Calculated properties

| compound | space group | system | theory | result |
|---|---|---|---|---|
| FeCo4Pd2Pt3 | Pmm2 | at 15 GPa | vdW-DF2 | density of states within about 0.2 eV of the Fermi level 1.036 states/eV per atom; spin polarisation near the Fermi level -54.92 %; largest spin moment on one atom 2.722 μB |
| SrBaCl₄ | P4/mmm, #123 | - | DFT-PBEsol | volume 29.6 Å³/atom |